DFT results

crystal & space group & system & theory & remark & result & expt. \\
\hline
Rb2LiRhH6 & P-3m1 & (11-20) surface, 8.9 Å film & HISS & - & calculated band gap 3.95 eV & - \\
Cs$_{2}$WClBr$_{5}$ & I4mm & - & PBEsol & - & density of states within about 0.4 eV of the Fermi level 0.817 states/eV per atom & - \\
RhGaSe$_{3}$ & P2$_{1}$/m & sheet, 1 layer & LDA & - & electron affinity 4.96 eV & - \\
ZrNb$_{2}$MoS$_{8}$ & P3m1 & Bi substitutional on Nb (site 1 of 2), 1 in 6 & HSE06 & doubtful: it includes the strain energy of another functional's geometry & substitution energy 4.99 eV & - \\
hexagonal WSi$_{2}$ & P6$_{2}$22 & Mg substitutional on W, 1 in 9 & r²SCAN+SOC & - & substitution energy 2.37 eV & - \\
Ni7Li5 & Pmm2 & - & r²SCAN & - & density 5.379 g/cm³; mean distance to the nearest neighbour 2.406 Å; lattice constant a 2.456 Å; lattice constant b 7.548 Å; lattice constant c 7.419 Å; mean distance from Li to its 12 nearest neighbours 2.588 Å & - \\
Zr$_{2}$NiCu$_{3}$Si$_{4}$ & P$\bar{4}$m2 & - & PBEsol & - & density of states within about 0.4 eV of the Fermi level 0.242 states/eV per atom & - \\
Mo$_{5}$Si$_{3}$ & C2/c & - & r²SCAN+SOC & - & density of states within about 0.4 eV of the Fermi level 0.609 states/eV per atom & - \\
ordered Zr$_{0.75}$Ti$_{0.25}$O$_{2}$ & P$\bar{4}$3m & Bi substitutional on Ti, 1 in 4 & OFR2 & - & net spin moment of the cell 0.999 μB; largest spin moment on one atom 0.195 μB & - \\
Zr5TaSi4 & P4/m & neutral Si interstitial, 30-atom cell & PBEsol & - & density of states within about 0.4 eV of the Fermi level 0.492 states/eV per atom & - \\
Li$_{2}$MgRuO$_{4}$ & P2/m & neutral vacant O site (next to 3 Li, 1 Mg and 2 Ru), 32-atom cell, from the pure elements & PBEsol & - & formation energy 3.52 eV & - \\
ilmenite-type ZnTiO$_{3}$ & - & As substitutional on Zn, 1 in 8 & HSE06 & - & calculated widest gap near the Fermi level 2.435 eV; calculated gap between filled and empty levels 0.439 eV; net spin moment of the cell 1 μB; largest spin moment on one atom 0.630 μB & undoped ZnTiO3 (R-3): band gap 3.06 eV \\
Y2PtSi & - & (001) film, about 7 Å thick (on the ordered crystal's own axes) & HSEsol+SOC & - & calculated band gap 0.00 eV & - \\
La$_{3}$NiSi$_{3}$ & Imm2 & (010)-oriented surface, 4.3 Å film & EV93 & - & work function 2.51 eV & - \\
SrMnSi & - & (100) film, about 10 Å thick (on the ordered crystal's own axes), with Ba for the outermost Sr & r²SCAN & - & work function 2.48 eV & - \\
ordered Sn$_{0.125}$Ge$_{0.75}$Si$_{0.125}$ & Cm & neutral vacant Si site (next to 4 Ge), 48-atom cell & GFN1-xTB (tight binding) & doubtful: a label or description may not fit the structure that was computed & density of states within about 0.4 eV of the Fermi level 0.216 states/eV per atom & - \\
WCrO$_{4}$ & Cmmm & (010)-oriented surface, 10.0 Å film & r²SCAN & not the ground state & net magnetic moment 0.60 μB/atom & - \\
TiTaGe & I4/mmm & Zr substituting for Ta, 1 in 10 & HSE06 & - & substitution energy 0.36 eV & - \\
ZrTaW$_{4}$ & P6$_{3}$mc & - & PBEsol & - & density of states within about 0.4 eV of the Fermi level 0.629 states/eV per atom; energy of mixing from TaW2 and ZrW2 in the P63/mmc structure -5.988 meV/atom & - \\
TaNb$_{3}$Mo & P$\bar{1}$ & Bi substitutional on Ta, 1 in 6 & PBEsol & - & density of states within about 0.4 eV of the Fermi level 0.982 states/eV per atom & - \\
MnIr3Al2 & P-3m1 & Hg substituting for Al, 1 in 12 & r²SCAN & doubtful & net spin moment of the cell 25.27 μB & - \\
AgIn & P2$_{1}$/m & (100)-oriented surface, 13.0 Å film & HSE06 & doubtful: it includes the strain energy of another functional's geometry & surface energy 0.56 J/m2 & - \\
WMo$_{2}$S$_{5}$Te & P3m1 & neutral Mo antisite on the W site, 63-atom cell, from the pure elements & rVV10 & - & formation energy -0.24 eV & - \\
AlB$_{7}$N$_{4}$P$_{4}$ & Cm & - & HSE06+D3(BJ) & - & density of states within about 0.4 eV of the Fermi level 0.045 states/eV per atom & - \\